crystal, theory, lattice constant a [Å], lattice constant c [Å], density [g/cm³], mean distance to the nearest neighbour [Å], mean distance from P to its 4 nearest neighbours [Å], measured
2H-AlP, GGA-PBE, 3.888, 6.382, 2.304, 2.382, 2.385, "AlP (cubic, F-43m): density 2.4 g/cm³ (300 K)"